Simulation summary

Task: estimate the GGA-PBEsol result for MgScCu₂Ga₂ [No. 164].
Answer: formation energy per atom -0.38 eV/atom

Task: estimate the GGA-PBEsol result for MgMoSe₄ [No. 13].
Answer: formation energy per atom -0.44 eV/atom

Q: What does TM give for Sr₄Sb₂O [No. 107] (remark: doubtful)?
A: The formation energy per atom is -1.65 eV/atom.

Task: estimate the r2SCAN+rVV10 result for a sheet of GeTiSe3 [R-3] (1 layer).
Answer: formation energy per atom -0.72 eV/atom

Task: estimate the MACE-MPA-0 (machine-learned potential) result for Ag₂In₂Sn [No. 127].
Answer: formation energy per atom 0.02 eV/atom

Q: What does WC give for Y₅Ag [No. 123] (remark: doubtful: it includes the strain energy of another functional's geometry)?
A: The formation energy per atom is -0.07 eV/atom.

Task: estimate the r²SCAN result for VMoMnFeAl [R3m].
Answer: formation energy per atom -0.08 eV/atom

Task: estimate the PET-MAD-S 1.6+D3(BJ) (machine-learned potential) result for Al₂InGaSe₂S₂ [No. 8].
Answer: formation energy per atom -0.78 eV/atom